[DFT-PBEsol] chalcopyrite zinc germanium diarsenide (remark: doubtful: the gap is so narrow that the bands may be crossed or inverted): calculated bandgap = 0.14 eV [expt.: band gap = 1.15 eV]
[DFT (LDA)] trigonal CrSeBr (chromium selenide bromide) [P3m1]: calculated bandgap = 0.73 eV
[DFT-PBEsol] tetragonal Ga₄CuRh₃ [I4/mmm], (1 0 0)-oriented surface, film 8.0 angstroms in thickness: calculated bandgap = 0.00 eV
[hybrid DFT (HSE06)] Fe₅O₈, thin (110)-oriented layer, ~10 Å thick (remark: doubtful): calculated bandgap = 0.80 eV
[PBEsol+DMFT] tetragonal Al₂Co₅Ti₃ [P4/mmm]: calculated bandgap = 0.00 eV
[hybrid DFT (HSE06)] rhombohedral PtMg₂Sr [R3m], (112̄0)-oriented surface, film 13.8 angstroms in thickness: calculated bandgap = 0.00 eV
[DFT (r2SCAN)] hexagonal InAu₂Sr [P6₃/mmc], (101̄0)-oriented surface, film 8.3 angstroms in thickness: calculated bandgap = 0.00 eV
[DFT (LDA)] tetragonal MoTa₄ [I4/mmm]: calculated bandgap = 0.00 eV
[DFT-PBEsol] tetragonal Zn₂CaSi₂ [I4/mmm], (1 0 0)-oriented surface, film 6.3 angstroms in thickness: calculated bandgap = 0.00 eV
[DFT-PBEsol] tetragonal Ni₂MnSc₃ [P4/mmm], (1 1 0)-oriented surface, film 4.4 angstroms in thickness: calculated bandgap = 0.00 eV
[HSEsol] rhombohedral Sn₂AuSb [R3̄m]: calculated bandgap = 0.00 eV
[hybrid DFT (HSE06)] Ba4C2N4Br2ICl [P1]: calculated bandgap = 4.88 eV
[DFT (r2SCAN)] tetragonal AuCuCs₂Cl₂Br₄ [I4/mmm], (1 0 0)-oriented surface, film 3.7 angstroms in thickness: calculated bandgap = 0.18 eV
[hybrid DFT (HSE06)] rhombohedral NiGeO₃ [R3̄]: calculated bandgap = 4.68 eV
[HISS] Cs2BaI4 [C2/m], (010) surface, 7.6 Å film: calculated bandgap = 4.24 eV
[DFT (r2SCAN)] ScCo4Sb2 [P42/mnm]: calculated bandgap = 0.00 eV
[hybrid DFT (HSE06)] tetragonal HgSn₂S₃ [I4/mmm], (1 1 0)-oriented surface, film 11.5 angstroms in thickness: calculated bandgap = 0.99 eV
[DFT (LDA)] monoclinic Rb₂HOCl [P2₁/m], (0 1 0)-oriented surface, film 4.4 angstroms in thickness: calculated bandgap = 3.56 eV
[MGGAC] tetragonal ZnAg₂Ca₃ [P4/mmm], (1 1 0)-oriented surface, film 10.2 angstroms in thickness: calculated bandgap = 0.00 eV
[HISS] Sc2InS [R-3m], (11-20) surface, 3.5 Å film: calculated bandgap = 0.00 eV
[DFT (r2SCAN)] tetragonal AlRh₄Mn₂Si [P4/mmm]: calculated bandgap = 0.00 eV
[DFT (r2SCAN)] Pd2Al, (001) film, about 15 Å thick, with Ag for the outermost Pd: calculated bandgap = 0.00 eV
[hybrid DFT (HSE06)] monoclinic Zn₂CdMgSe₄ [Cm]: calculated bandgap = 2.06 eV
[r2SCANh] monoclinic SnTi₂ZrZn₂O₁₀ [Cm]: calculated bandgap = 4.02 eV
[HSE12] trigonal Bi₂AgPt [P3̄m1], (101̄0)-oriented surface, film 11.5 angstroms in thickness: calculated bandgap = 0.00 eV
[hybrid DFT (HSE06)] CaTlSCl [R3m], sheet, 1 layer: calculated bandgap = 3.62 eV
[BEEF-vdW] monoclinic ZrCr₂S₄ [C2/m]: calculated bandgap = 0.00 eV
[DFT-PBEsol] orthorhombic BiSeI (bismuth selenide iodide) [Pnma], (0 1 0)-oriented surface, film 4.2 angstroms in thickness: calculated bandgap = 1.84 eV [expt.: bulk BiSeI (SbSI type, Pnma): band gap = 1.32 eV]
[HISS] LiNbO3-type magnesium titanium trioxide [R3c], (112̄0)-oriented surface, film 5.1 angstroms in thickness: calculated bandgap = 5.82 eV [expt.: bulk MgTiO3 (R-3): band gap = 3.7 eV (298 K)]
[HSE12] monoclinic Ga₃InP₃As [Pm]: calculated bandgap = 2.00 eV
[hybrid DFT (HSE06)] NbPtSi [Pnma], (110) surface, 6.6 Å film: calculated bandgap = 0.00 eV
[hybrid DFT (HSE06)] Sn₂Pd₈Pt, thin (001)-oriented layer, film thickness ~12 Å, plane indexed on the ordered lattice, Cu replacing the outermost Pd atoms: calculated bandgap = 0.00 eV